DFT results

PW6B95-D3(BJ)//ωB97X-D3(BJ) predicts that the gas-phase abstraction pathway from GeCl4 + SiH3 to GeCl3 + SiH3Cl has a reaction enthalpy at 298 K of -81.8 kJ/mol.
ωB97M(2)//PBE0-D3(BJ) gives the gas-phase reaction TaMe5 + H2O → TaMe4(OH) + CH4 (remark: not checked against measurements) a reaction enthalpy at 298 K of -174.4 kJ/mol.
CCSD(T)//ωB97X-D3(BJ) gives the gas-phase reaction C6H5NH2 + Si(OCH3)(OSiH3)3 → Si(OH)(OSiH3)3 + C6H5NHCH3 (second reactant: a molecular model of a methoxy group; surface modeled: silica) (remark: not checked against measurements) a reaction enthalpy at 298 K of -27.3 kJ/mol.
rev-vdW-DF2//PBE0-D3(BJ) predicts that the gas-phase reaction CH2C(OH)CHCO → CH2C(CH)OH + CO (remark: not checked against measurements; a species has a lower, rearranged form) has a reaction enthalpy at 298 K of 314.7 kJ/mol.
r2SCAN-D4//ωB97X-D3(BJ) predicts that the gas-phase protolysis Pt(MeCp)(CH3)3 + HCl → Pt(MeCp)(CH3)2Cl + CH4 (remark: the same calculation in ωB97M-V missed its lab check on transition metals' reaction enthalpies) has a reaction enthalpy at 298 K of -80.8 kJ/mol.
PBE0-D3(BJ)//ωB97X-D3(BJ) predicts that the gas-phase formation of TaHI4 and BH2I from TaI5 and BH3 via ligand exchange (remark: not checked against measurements) has a reaction enthalpy at 298 K of 20.6 kJ/mol.
CCSD(T)//PBE0-D3(BJ) gives the gas-phase reaction TaCl4(NMe2) → TaHCl4 + MeN=CH2 (remark: not checked against measurements) a reaction enthalpy at 298 K of 210.9 kJ/mol.
rev-vdW-DF2//PBE0-D3(BJ) gives the gas-phase reaction MoOCl → MoCl + O (remark: not checked against measurements) a reaction enthalpy at 298 K of 681.0 kJ/mol.
r2SCAN+rVV10//PBE0-D3(BJ) predicts that the gas-phase reaction SiBr3CH3 → SiBr2CH2 + HBr has a reaction enthalpy at 298 K of 332.0 kJ/mol.
r2SCAN-D4//ωB97X-D3(BJ) predicts that the abstraction reaction MoO2F2 + H → MoO2F + HF in the gas phase (remark: the same calculation in ωB97M-V missed its lab check on transition metals' reaction enthalpies) has a reaction enthalpy at 298 K of 10.8 kJ/mol.
PW6B95-D3(BJ)//ωB97X-D3(BJ) gives the gas-phase silylation MoO2(acac)2 + SiH4 → MoO2(SiH3)(acac) + Hacac (Hacac: acetylacetone (enol), acac: acetylacetonate) (remark: not checked against measurements; a species has a lower, rearranged form) a reaction enthalpy at 298 K of 96.5 kJ/mol.
PBE0-D3(BJ) gives the gas-phase reaction Si2Cl6 → 2 SiCl3 (remark: not checked against measurements) a reaction enthalpy at 298 K of 307.9 kJ/mol and a reaction entropy at 298 K and 1 bar of 194 J/(mol K).
CCSD(T)//PBE0-D3(BJ) gives the gas-phase reaction Y(NEtMe)3 → Y(NHMe)(NEtMe)2 + C2H4 (remark: not checked against measurements) a reaction enthalpy at 298 K of 79.8 kJ/mol.
ωB97M-V//ωB97X-D3(BJ) predicts that the insertion SiCl(CH3)3(g) + SiCl2(g) → CH3SiCl(CH3)SiCl2CH3(g) has a reaction enthalpy at 298 K of -133.5 kJ/mol, a Gibbs energy of reaction at 100 °C and 1 bar of -74.5 kJ/mol, a Gibbs energy of reaction at 200 °C and 1 bar of -57.6 kJ/mol, a Gibbs energy of reaction at 300 °C and 1 bar of -40.8 kJ/mol and a Gibbs energy of reaction at 400 °C and 1 bar of -24.1 kJ/mol.
CCSD(T)//PBE0-D3(BJ) gives the gas-phase reaction Mo(CH2CHCH2)4 → Mo(CH2CHCH2)2(CH2CHCH) + CH3CHCH2 (remark: not checked against measurements) a reaction enthalpy at 298 K of 163.6 kJ/mol.
PBE0-D3(BJ)//ωB97X-D3(BJ) predicts that the gas-phase formation of TaHCl4 and AlH2Cl from TaCl5 and AlH3 via ligand exchange (remark: not checked against measurements) has a reaction enthalpy at 298 K of -41.7 kJ/mol.
RPBE//PBE0-D3(BJ) gives the gas-phase reaction CH3CHO → CH3 + HCO a reaction enthalpy at 298 K of 322.5 kJ/mol.
ωB97M-V//PBE0-D3(BJ) predicts that the gas-phase reaction CH3CH2CH2CH2CH3 → CH3CH2CH2 + C2H5 has a reaction enthalpy at 298 K of 367.8 kJ/mol.
CCSD(T)//PBE0-D3(BJ) predicts that the gas-phase reaction Ru(C2H5)Cp(CO)2 → RuCp(CO)2 + C2H5 (remark: not checked against measurements) has a reaction enthalpy at 298 K of 232.6 kJ/mol.
CCSD(T)//PBE0-D3(BJ) predicts that the gas-phase reaction Ir(allyl)(C2H4)2 + H2 → IrH(C2H4)2 + propene (remark: not checked against measurements) has a reaction enthalpy at 298 K of 84.5 kJ/mol.
PBE0-D3(BJ) predicts that the gas-phase reaction Al(N(CH3)2)2Cp → Al(N(CH3)2)2 + Cp (remark: not checked against measurements) has a reaction enthalpy at 298 K of 312.0 kJ/mol and a reaction entropy at 298 K and 1 bar of 203 J/(mol K).
r2SCAN-D4//PBE0-D3(BJ) predicts that the gas-phase reaction V(NtBu)Et3 → V(NtBu)HEt2 + C2H4 (remark: not checked against measurements) has a reaction enthalpy at 298 K of 134.1 kJ/mol.
PBE0-D3(BJ) predicts that the gas-phase reaction PEt3 → PHEt2 + C2H4 (remark: not checked against measurements) has a reaction enthalpy at 298 K of 128.6 kJ/mol and a reaction entropy at 298 K and 1 bar of 164 J/(mol K).
RPBE//PBE0-D3(BJ) predicts that the gas-phase reaction Al(CH3)2Cl → Al(CH3) + CH3Cl (remark: not checked against measurements) has a reaction enthalpy at 298 K of 317.9 kJ/mol.
r2SCAN-D4//ωB97X-D3(BJ) predicts that the gas-phase reaction Al(CH3)3 + Si(O)(OSiH3)3 → Al(CH2)(CH3)2 + Si(OH)(OSiH3)3 (second reactant: a molecular model of a non-bridging oxygen, which is an Si-O radical; surface modeled: silica) (remark: not checked against measurements; the pair has a much lower bound form, so the molecule may stay on the site instead) has a reaction enthalpy at 298 K of -96.7 kJ/mol.
PW6B95-D3(BJ)//ωB97X-D3(BJ) predicts that the gas-phase abstraction Pt(CH3)2(cod) + H → Pt(CH2)(CH3)(cod) + H2 (cod: 1,5-cyclooctadiene) (remark: the same calculation in ωB97M-V missed its lab check on transition metals' reaction enthalpies) has a reaction enthalpy at 298 K of -30.3 kJ/mol.
CCSD(T)//PBE0-D3(BJ) gives the gas-phase reaction GaMe2(NEtMe) → GaMe2(NHMe) + C2H4 (remark: not checked against measurements) a reaction enthalpy at 298 K of 75.7 kJ/mol.
r2SCAN+rVV10//PBE0-D3(BJ) predicts that the gas-phase reaction Rh(MeCp)(chd) → Rh(cyclo[CH2CHCHCHCHCH]) + MeCpH (MeCpH: 1-methylcyclopentadiene, chd: 1,3-cyclohexadiene) (remark: not checked against measurements; a ground state's spin is unsure) has a reaction enthalpy at 298 K of 366.8 kJ/mol.
r2SCAN+rVV10//PBE0-D3(BJ) predicts that the gas-phase reaction Ni(Me-amd)2 → Ni(CH3NC(CH3)NCH2) + HMe-amd (HMe-amd: N,N'-dimethylacetamidine, Me-amd: N,N'-dimethylacetamidinate) (remark: not checked against measurements; a ground state's spin is unsure) has a reaction enthalpy at 298 K of 274.2 kJ/mol.
r2SCAN+rVV10//PBE0-D3(BJ) predicts that the gas-phase reaction cyclo[C(CH(CH3)2)CH2CH2C(CH3)CHCH] → cyclo[C(CH(CH3)2)CHCH2C(CH3)CHCH] + H (remark: not checked against measurements) has a reaction enthalpy at 298 K of 289.7 kJ/mol.
PBE0-D3(BJ) predicts that the gas-phase reaction BMe2(OEt) → BMe2(OH) + C2H4 (remark: not checked against measurements) has a reaction enthalpy at 298 K of 69.7 kJ/mol and a reaction entropy at 298 K and 1 bar of 156 J/(mol K).
optB88-vdW//PBE0-D3(BJ) gives the gas-phase reaction Al(CH3CH(CH2)CH3)2(iPr-amd) → Al(CH3CH(CH2)CH3)(iPr-amd)(CH3) + CH3CHCH2 (iPr-amd: N,N'-diisopropylacetamidinate) (remark: not checked against measurements) a reaction enthalpy at 298 K of 75.7 kJ/mol.